Computed values

At the DFT-PBEsol level, the (11-20) surface of wurtzite InN (space group P63mc) (7.1 Å film) shows a surface energy γ of 1.4 J/m2.
According to DFT-PBEsol, Ti-site Zr (Zr_Ti) in HfTiC (space group Cmmm) (on 1 of 8 sublattice sites) has a ΔE_sub of 0.4 eV.
At the DFT-PBE level, the (110) surface of HfZrO4 (space group I41/a) (7.1 Å film) shows an electron affinity χ of 2.2 eV.
According to DFT-HSE06, a (10-10)-oriented slab of aluminum arsenide (AlAs) (around 14 angstroms thick, outermost arsenic swapped out for nitrogen) has a calculated E_gap of 1.6 eV.